First-principles data

## Hg3AlCl4 [P-1, triclinic]
r2SCAN+D4 results
formation energy: -1.1 eV/atom